{"compound": "LiFeP (lithium iron phosphide)", "space_group": "No. 129", "system": "(100)-oriented surface, 3.7 Å thick film", "method": "GGA-PBEsol", "remark": "doubtful", "mean NN distance [angstrom]": 2.275, "film thickness t from the outermost nuclear positions [angstrom]": 1.953, "minimum nearest-neighbour distance [angstrom]": 2.136}
{"compound": "ZnCdO2 (zinc cadmium oxide)", "system": "(110) slab, slab thickness ca. 9 Å, Miller indices {100} in the underlying cubic lattice, Sr substitution at the outermost Cd positions", "method": "GGA-PBE", "mean NN distance [angstrom]": 2.175, "vertical height h between the lowest and highest atoms [angstrom]": 7.678, "nearest-neighbor distance between a substituted site and the rest of the film [angstrom]": 2.325}
{"compound": "AuCuAl4", "space_group": "I422", "system": "(100) surface, 9.2 Å film", "method": "GGA-PBEsol", "mean NN distance [angstrom]": 2.510, "film thickness t from the outermost nuclear positions [angstrom]": 7.349, "minimum nearest-neighbour distance [angstrom]": 2.458}
{"compound": "AlB2P3", "space_group": "No. 36", "system": "(110)-oriented surface, 15.5 Å thick film", "method": "GGA-PBE", "mean NN distance [angstrom]": 2.030, "film thickness t from the outermost nuclear positions [angstrom]": 13.81, "minimum nearest-neighbour distance [angstrom]": 1.896}
{"compound": "Ba2CaMoO6 (barium calcium molybdenum oxide)", "space_group": "No. 225", "system": "(110)-oriented surface, 5.9 Å thick film", "method": "GGA-PBEsol", "mean NN distance [angstrom]": 2.089, "film thickness t from the outermost nuclear positions [angstrom]": 5.112, "minimum nearest-neighbour distance [angstrom]": 1.771}
{"compound": "tetragonal YC2", "system": "(100)-oriented surface, 9.1 Å thick film", "method": "r2SCAN meta-GGA", "mean NN distance [angstrom]": 1.684, "film thickness t from the outermost nuclear positions [angstrom]": 7.546, "minimum nearest-neighbour distance [angstrom]": 1.275}
{"compound": "InLiO (indium lithium oxide)", "space_group": "No. 123", "system": "(110)-oriented surface, 10.7 Å thick film", "method": "GGA-PBE", "mean NN distance [angstrom]": 2.116, "film thickness t from the outermost nuclear positions [angstrom]": 9.159, "minimum nearest-neighbour distance [angstrom]": 1.971}
{"compound": "wurtzite CdTe", "system": "(10-10)-oriented surface, 7.9 Å thick film", "method": "GGA-PBEsol", "mean NN distance [angstrom]": 2.750, "film thickness t from the outermost nuclear positions [angstrom]": 5.887, "minimum nearest-neighbour distance [angstrom]": 2.708}
{"compound": "NbTaAsP", "space_group": "No. 44", "system": "(010)-oriented surface, 6.9 Å thick film", "method": "GGA-PBE", "mean NN distance [angstrom]": 2.520, "film thickness t from the outermost nuclear positions [angstrom]": 5.634, "minimum nearest-neighbour distance [angstrom]": 2.486}
{"compound": "PtCu", "space_group": "P-6m2", "system": "(11-20) surface, 6.8 Å film", "method": "GGA-PBE", "mean NN distance [angstrom]": 2.569, "film thickness t from the outermost nuclear positions [angstrom]": 5.240, "minimum nearest-neighbour distance [angstrom]": 2.521}
{"compound": "double perovskite MoZnBa2O6", "system": "(110)-oriented surface, 8.7 Å thick film", "method": "GGA-PBE", "mean NN distance [angstrom]": 2.111, "film thickness t from the outermost nuclear positions [angstrom]": 8.404, "minimum nearest-neighbour distance [angstrom]": 1.778}
{"compound": "GaB2As3", "space_group": "No. 44", "system": "(100)-oriented surface, 3.6 Å thick film", "method": "r2SCAN meta-GGA", "mean NN distance [angstrom]": 2.060, "film thickness t from the outermost nuclear positions [angstrom]": 2.123, "minimum nearest-neighbour distance [angstrom]": 1.991}